{"formula": "ZnTiF6", "sg": "Fm-3m", "case": "under 4 GPa", "xc": "G0W0+BSE", "ground-state direct-exciton binding energy [eV]": 2.616, "optical gap (lowest bright exciton) [eV]": 6.619, "refractive index at λ = 589 nm from the Bethe–Salpeter equation": 1.539}